According to SOGGA, Ba₂FO₃Y (P4/nmm) has an atomic volume of 18 Å³ per atom. At the DFT-r2SCAN level, BaCu2O2 (I41/amd) (at 9 GPa) shows a ΔV/V of -9.472 %. At the r2SCAN+rVV10 level, O₄Sc₂Sr (Cmcm) (remark: doubtful: it includes the strain energy of another functional's geometry) shows an E_form of -3.7 eV atom⁻¹. At the DFT-r2SCAN level, As₂BaCs₄Sb₂Sr₃ (Fmm2) shows an average ε_∞ of 5.578 and an orientationally averaged refractive index in the long-wavelength limit of 2.362. At the DFT-r2SCAN level, Mo₃O₁₂W (P1) (+1.5% isotropic strain within the (001) plane) shows a calculated band gap of 1.9 eV. According to DFT-r2SCAN, Al₃CuIrNi (P4mm) has an atomic volume of 13 Å³ per atom. According to DFT-PBEsol, GeS₄SrZn (I4̄) (remark: without LO-TO splitting) has a highest optical phonon frequency at Γ of 390 cm⁻¹. According to PET-MAD-S 1.6+D3(BJ) (machine-learned potential), AsClTe (P6₃mc) (-1.2% strain applied along the [11̄00] axis) has an energy relative to the unstrained structure of 0.694 meV atom⁻¹ and a uniaxial stress (tension positive) of -0.679 GPa.